{"compound": "WCoGe2Si2", "space_group": "P4/mmm, No. 123", "system": "neutral germanium vacancy, 24-atom cell, from the pure elements", "method": "MACE-MPA-0 (machine-learned potential)", "ΔE_f [eV]": -0.4}